First-principles data

Crystal & Case & Method & Remark & Thermochemical onset at 0 K [eV] \\
\hline
gas-phase ion-pair formation e⁻ + SiH3(SMe) → SiH3⁺ + SMe⁻ + e⁻ & - & r²SCAN-D4//ωB97X-D3(BJ) & not checked against measurements & 10.02 \\
gas-phase reaction of Nb(SH) with a free electron to produce Nb and the SH⁻ anion & - & ωB97M-V//ωB97X-D3(BJ) & not checked against measurements & 1.25 \\
gas-phase ion-pair formation e⁻ + Si(NEt2)(OMe)2 → Si(OMe)2⁺ + NEt2⁻ + e⁻ & - & r²SCAN-D4//ωB97X-D3(BJ) & not checked against measurements & 9.63 \\
gas-phase dissociative electron attachment e⁻ + InH2(OMe) → InH(OMe) + H⁻ & - & PBE0-D3(BJ)//ωB97X-D3(BJ) & not checked against measurements & 2.22 \\
the gas-phase dissociative ionization e⁻ + Cu(OH)(Me-amd) → Cu(Me-amd)⁺ + OH + 2 e⁻ & Me-amd: N,N'-dimethylacetamidinato & r²SCAN-D4//ωB97X-D3(BJ) & not checked against measurements & 10.24 \\
the gas-phase ion-pair formation e⁻ + GeH2(NMe3) → GeH(NMe3)⁺ + H⁻ + e⁻ & - & r²SCAN-D4//ωB97X-D3(BJ) & not checked against measurements & 8.39 \\
F⁻ + CF$_{3}$CFBr⁺ ion-pair channel of gas-phase C$_{2}$F$_{5}$Br under electron impact & parent molecule: bromopentafluoroethane & CCSD(T)//ωB97X-D3(BJ) & not checked against measurements & 10.42 \\
F⁻ + WHF$_{4}$⁺ ion-pair channel of gas-phase WHF$_{5}$ under electron impact & - & PBE0-D3(BJ)//ωB97X-D3(BJ) & not checked against measurements & 9.96 \\